1. (H2)_i in a-GaZnO (Ga:Zn = 2:1), averaged over sites neighbouring voids: DD-PBE0 + transition-state theory with r²SCAN prefactors (remark: a learned potential made the glass; not checked against measurements) common logarithm of the H2 jump rate over the lowest barrier, per second, 100 °C, charge state 0 1.9, common logarithm of the H2 jump rate over the lowest barrier, per second, 250 °C, charge state 0 4.8, common logarithm of the H2 jump rate over the lowest barrier, per second, 400 °C, charge state 0 6.3
2. interstitial F in amorphous In-Ga-Zn oxide (In:Ga:Zn = 5:1:3), mean over sites: HSE06 (relaxed in HSE06) + transition-state theory with r²SCAN prefactors (remark: a learned potential made the glass; not checked against measurements; a lower hop is often missed; one hop doesn't show how mobile it is) log10 of the F hopping rate in s⁻¹ over the lowest barrier, charge state -1, at 100 °C 0.1, log10 of the F hopping rate in s⁻¹ over the lowest barrier, charge state -1, at 250 °C 3.8, log10 of the F hopping rate in s⁻¹ over the lowest barrier, charge state -1, at 400 °C 5.9
3. hydrogen interstitial (H_i) in a-In-Ga-Zn-O with In:Ga:Zn = 10:1:1, mean value over the sites: HSE06 (relaxed in HSE06) + transition-state theory with r²SCAN prefactors (remark: a learned potential made the glass; not checked against measurements; in r2SCAN it would probably ionise first at some sites) log10 rate constant (s⁻¹) at 100 °C for M–H → M′–H transfer over the lowest barrier, q = -1 1.4
4. O-site F in amorphous Ga-Zn mixed oxide ([Ga]:[Zn] = 1:1), mean value over the sites: HSE06 (relaxed in HSE06) + transition-state theory with r²SCAN prefactors (remark: a learned potential made the glass; not checked against measurements; a lower hop is often missed; one hop doesn't show how mobile it is) log10 of the F hopping rate in s⁻¹ over the lowest barrier, charge state +1, at 100 °C -7.9, log10 of the F hopping rate in s⁻¹ over the lowest barrier, charge state +1, at 250 °C -1.9, log10 of the F hopping rate in s⁻¹ over the lowest barrier, charge state +1, at 400 °C 1.5
5. hydrogen interstitial (H_i) in amorphous In-Nb oxide with In:Nb = 5:1, mean value over the sites: HISS + transition-state theory with r²SCAN prefactors (remark: a learned potential made the glass; not checked against measurements) log10(k/s⁻¹) for the lowest-barrier proton transfer between O atoms at 100 °C, q = +1 4.3, log10(k/s⁻¹) for the lowest-barrier proton transfer between O atoms at 250 °C, q = +1 6.8, log10(k/s⁻¹) for the lowest-barrier proton transfer between O atoms at 400 °C, q = +1 8.1
6. oxygen interstitial (O_i) in a-In-Ga-Zn-O with In:Ga:Zn = 1:4:1, mean value over the sites: HSE06 (relaxed in HSE06) + transition-state theory with r²SCAN prefactors (remark: a learned potential made the glass; not checked against measurements; it may sooner change its charge at most sites; a lower hop is often missed) log₁₀(k/s⁻¹) for lowest-barrier transfer of the O–O bond to a new O pair, q = 0, 100 °C -5.9, log₁₀(k/s⁻¹) for lowest-barrier transfer of the O–O bond to a new O pair, q = 0, 250 °C -0.5, log₁₀(k/s⁻¹) for lowest-barrier transfer of the O–O bond to a new O pair, q = 0, 400 °C 2.5